First-principles data

At the DFT-r2SCAN level, a Zn atom (bonded to 4 O; 2.88 Å from the defect) at interstitial H (charge +1; as a hydroxyl; nearest metals Ga at 2.4 Å, Ga at 2.6 Å, Zn at 2.7 Å, Zn at 2.9 Å and In at 3.2 Å) in low-density amorphous structure of InGaZnO$_{4}$ at 4.75 grams per cubic centimetre (remark: not checked against measurements; a learned potential made the glass; without the cell's charged background, about 0.2 eV higher per unit of positive charge; with the core hole its sign may differ) shows an initial-state contribution to the Zn 1s binding energy shift from the average over Zn atoms in the defect-free film of 0.23 eV and an initial-state Zn 1s core-level binding energy shift relative to the same atom in the defect-free structure of 0.46 eV.

At the DFT-r2SCAN level, a Zn atom (bonded to 4 O; 3.77 Å from the defect) at an O vacancy holding one H (charge +1; as H on metal; the missing O was bonded to 2 In and 1 Ga; nearest metals In at 2.1 Å, In at 2.4 Å, Zn at 2.6 Å, Ga at 2.7 Å and Zn at 3.1 Å) in amorphous 2:1:1 indium-gallium-zinc oxide (remark: not checked against measurements; a learned potential made the glass; without the cell's charged background, about 0.2 eV higher per unit of positive charge; with the core hole its sign may differ) shows an initial-state contribution to the Zn 1s binding energy shift from the average over Zn atoms in the defect-free film of -0.07 eV and an initial-state Zn 1s core-level binding energy shift relative to the same atom in the defect-free structure of -0.07 eV.

At the DFT-r2SCAN level, a Zn atom (bonded to 4 O; 3.28 Å from the defect) at an O vacancy holding one H (charge -1; as H on metal; the missing O was bonded to 2 In and 1 Ga; nearest metals Ga at 1.6 Å, In at 1.9 Å, In at 2.3 Å, In at 3.2 Å and Zn at 3.3 Å) in amorphous 1:2:1 indium-gallium-zinc oxide (remark: not checked against measurements; a learned potential made the glass; metals trap two of the electrons, and in HSE06 such forms are almost never as stable as charge +1; without the cell's charged background, about 0.2 eV higher per unit of positive charge; with the core hole its sign may differ) shows an initial-state contribution to the Zn 1s binding energy shift from the average over Zn atoms in the defect-free film of -0.29 eV and an initial-state Zn 1s core-level binding energy shift relative to the same atom in the defect-free structure of -0.07 eV.

According to DFT-r2SCAN, a Zn atom (bonded to 3 O; to 4 O without the defect; 3.23 Å from the defect) at an O vacancy holding two H (charge +2; as one H on metal and a hydroxyl; the missing O was bonded to 2 Ga and 2 Zn; nearest metals Ga at 1.8 Å, Zn at 2.2 Å, Ga at 2.3 Å, Zn at 2.5 Å and Ga at 3.2 Å) in amorphous Ga-Zn oxide (Ga:Zn = 5:1) (remark: not checked against measurements; a learned potential made the glass; without the cell's charged background, about 0.2 eV higher per unit of positive charge; with the core hole its sign may differ) has an initial-state contribution to the Zn 1s binding energy shift from the average over Zn atoms in the defect-free film of 0.78 eV and an initial-state Zn 1s core-level binding energy shift relative to the same atom in the defect-free structure of 0.67 eV.

According to DFT-r2SCAN, a Zn atom (bonded to 4 O; 3.26 Å from the defect) at an O vacancy holding one H (charge +1; as H on metal; the missing O was bonded to 2 In and 2 Zn; nearest metals Zn at 2.0 Å, Zn at 2.1 Å, In at 2.1 Å, In at 2.4 Å and Zn at 3.4 Å) in non-crystalline In-Zn oxide of metal composition In:Zn = 1:2 (remark: not checked against measurements; a learned potential made the glass; without the cell's charged background, about 0.2 eV higher per unit of positive charge; with the core hole its sign may differ) has an initial-state contribution to the Zn 1s binding energy shift from the average over Zn atoms in the defect-free film of -0.26 eV and an initial-state Zn 1s core-level binding energy shift relative to the same atom in the defect-free structure of 0.15 eV.

According to DFT-r2SCAN, a Zn atom (bonded to 5 O; 2.46 Å from the defect) at interstitial H (charge -1; as H on metal; nearest metals Ga at 1.6 Å, In at 2.2 Å, Zn at 2.5 Å, In at 3.4 Å and Ga at 3.5 Å) in amorphous In-Ga-Zn oxide (In:Ga:Zn = 1:1:4) (remark: not checked against measurements; a learned potential made the glass; usually not the lowest form at this charge; includes a lasting rearrangement of the glass; without the cell's charged background, about 0.2 eV higher per unit of positive charge; with the core hole its sign may differ) has an initial-state contribution to the Zn 1s binding energy shift from the average over Zn atoms in the defect-free film of 0.13 eV and an initial-state Zn 1s core-level binding energy shift relative to the same atom in the defect-free structure of -0.04 eV.

At the DFT-r2SCAN level, a Zn atom (bonded to 3 O; to 4 O without the defect; 3.45 Å from the defect) at an O vacancy holding one H (charge +1; as H on metal; the missing O was bonded to 1 In, 1 Ga and 2 Zn; nearest metals Zn at 1.9 Å, In at 2.0 Å, Ga at 2.9 Å, Zn at 3.5 Å and Zn at 3.6 Å) in amorphous 5:1:6 indium-gallium-zinc oxide (remark: not checked against measurements; a learned potential made the glass; includes a lasting rearrangement of the glass; without the cell's charged background, about 0.2 eV higher per unit of positive charge; with the core hole its sign may differ) shows an initial-state contribution to the Zn 1s binding energy shift from the average over Zn atoms in the defect-free film of 1.46 eV and an initial-state Zn 1s core-level binding energy shift relative to the same atom in the defect-free structure of 1.13 eV.

According to DFT-r2SCAN, a Zn atom (bonded to 4 O; 3.70 Å from the defect) at an O vacancy (charge 0; the missing O was bonded to 2 Ga and 2 Zn; nearest metals Ga at 1.6 Å, Ga at 1.7 Å, Zn at 2.6 Å, Zn at 2.8 Å and Zn at 3.3 Å) in non-crystalline Ga-Zn oxide of metal composition Ga:Zn = 1:2 (remark: not checked against measurements; a learned potential made the glass; includes a lasting rearrangement of the glass; with the core hole its sign may differ) has an initial-state contribution to the Zn 1s binding energy shift from the average over Zn atoms in the defect-free film of -0.38 eV and an initial-state Zn 1s core-level binding energy shift relative to the same atom in the defect-free structure of -0.46 eV.

At the DFT-r2SCAN level, a Zn atom (bonded to 4 O; 3.51 Å from the defect) at an O vacancy (charge 0; the missing O was bonded to 3 In; nearest metals In at 1.8 Å, In at 1.9 Å, In at 2.5 Å, In at 3.2 Å and Zn at 3.5 Å) in amorphous 2:1:2 indium-gallium-zinc oxide (remark: not checked against measurements; a learned potential made the glass; with the core hole its sign may differ) shows an initial-state contribution to the Zn 1s binding energy shift from the average over Zn atoms in the defect-free film of 0.10 eV and an initial-state Zn 1s core-level binding energy shift relative to the same atom in the defect-free structure of 0.01 eV.

According to DFT-r2SCAN, a Zn atom (bonded to 3 O; 3.83 Å from the defect) at an O vacancy (charge 0; the missing O was bonded to 4 Zn; nearest metals Zn at 1.6 Å, Zn at 1.7 Å, Zn at 1.7 Å, Zn at 1.9 Å and Zn at 3.7 Å) in non-crystalline Ga-Zn oxide of metal composition Ga:Zn = 1:5 (remark: not checked against measurements; a learned potential made the glass; with the core hole its sign may differ) has an initial-state contribution to the Zn 1s binding energy shift from the average over Zn atoms in the defect-free film of 0.64 eV and an initial-state Zn 1s core-level binding energy shift relative to the same atom in the defect-free structure of -0.02 eV.

According to DFT-r2SCAN, a Zn atom (bonded to 5 O; 2.56 Å from the defect) at interstitial H (charge +1; as a hydroxyl; nearest metals Zn at 2.3 Å, Zn at 2.4 Å, Zn at 2.4 Å, Zn at 2.6 Å and Zn at 2.6 Å) in non-crystalline In-Zn oxide of metal composition In:Zn = 1:3 (remark: not checked against measurements; a learned potential made the glass; without the cell's charged background, about 0.2 eV higher per unit of positive charge; with the core hole its sign may differ) has an initial-state contribution to the Zn 1s binding energy shift from the average over Zn atoms in the defect-free film of -0.05 eV and an initial-state Zn 1s core-level binding energy shift relative to the same atom in the defect-free structure of 0.09 eV.

According to DFT-r2SCAN, a Zn atom (bonded to 4 O; 3.68 Å from the defect) at interstitial H (charge -1; as a hydroxyl; nearest metals Zn at 2.4 Å, Zn at 2.5 Å, In at 2.6 Å, In at 2.6 Å and In at 2.7 Å) in amorphous 2:1:3 indium-gallium-zinc oxide (remark: not checked against measurements; a learned potential made the glass; metals trap two of the electrons, and in HSE06 such forms are almost never as stable as charge +1; includes a lasting rearrangement of the glass; without the cell's charged background, about 0.2 eV higher per unit of positive charge; with the core hole its sign may differ) has an initial-state contribution to the Zn 1s binding energy shift from the average over Zn atoms in the defect-free film of -0.25 eV and an initial-state Zn 1s core-level binding energy shift relative to the same atom in the defect-free structure of -0.07 eV.

According to DFT-r2SCAN, a Zn atom (neighbours O at 1.94, 2.04 and 2.07 Å; H at 1.66 Å; nearest metal Ga at 2.83 Å; 1.66 Å from the defect) at an O vacancy holding one H (charge +1; as H on metal; the missing O was bonded to 1 In, 1 Ga and 1 Zn; nearest metals Zn at 1.8 Å, In at 2.2 Å, Ga at 2.7 Å, Zn at 3.3 Å and Zn at 3.7 Å) in amorphous 1:3:2 indium-gallium-zinc oxide (remark: not checked against measurements; a learned potential made the glass; without the cell's charged background, about 0.2 eV higher per unit of positive charge; with the core hole its sign may differ) has an initial-state contribution to the Zn 1s binding energy shift from the average over Zn atoms in the defect-free film of 0.58 eV and an initial-state Zn 1s core-level binding energy shift relative to the same atom in the defect-free structure of 0.78 eV.

At the DFT-r2SCAN level, a Zn atom (bonded to 4 O; to 5 O without the defect; 2.54 Å from the defect) at an O vacancy holding two H (charge 0; as two H on metals; the missing O was bonded to 3 In and 1 Zn; nearest metals In at 2.0 Å, In at 2.5 Å, Zn at 2.5 Å, In at 2.7 Å and In at 2.8 Å) in amorphous 5:1:3 indium-gallium-zinc oxide (remark: not checked against measurements; a learned potential made the glass; includes a lasting rearrangement of the glass; with the core hole its sign may differ) shows an initial-state contribution to the Zn 1s binding energy shift from the average over Zn atoms in the defect-free film of 0.34 eV and an initial-state Zn 1s core-level binding energy shift relative to the same atom in the defect-free structure of 0.55 eV.

According to DFT-r2SCAN, a Zn atom (bonded to 4 O; 2.97 Å from the defect) at an O vacancy (charge +2; the missing O was bonded to 4 In; nearest metals In at 2.1 Å, In at 2.3 Å, In at 2.3 Å, In at 2.6 Å and Zn at 3.0 Å) in non-crystalline In-Zn oxide of metal composition In:Zn = 1:1 (remark: not checked against measurements; a learned potential made the glass; without the cell's charged background, about 0.2 eV higher per unit of positive charge; with the core hole its sign may differ) has an initial-state contribution to the Zn 1s binding energy shift from the average over Zn atoms in the defect-free film of -0.34 eV and an initial-state Zn 1s core-level binding energy shift relative to the same atom in the defect-free structure of -0.09 eV.

According to DFT-r2SCAN, a Zn atom (bonded to 4 O; 3.87 Å from the defect) at interstitial H (charge -1; as H on metal; nearest metals Zn at 1.6 Å, Zn at 1.7 Å, Ga at 2.3 Å, Zn at 2.9 Å and Zn at 3.0 Å) in amorphous In-Ga-Zn oxide (In:Ga:Zn = 1:3:6) (remark: not checked against measurements; a learned potential made the glass; usually not the lowest form at this charge; without the cell's charged background, about 0.2 eV higher per unit of positive charge; with the core hole its sign may differ) has an initial-state contribution to the Zn 1s binding energy shift from the average over Zn atoms in the defect-free film of 0.13 eV and an initial-state Zn 1s core-level binding energy shift relative to the same atom in the defect-free structure of 0.09 eV.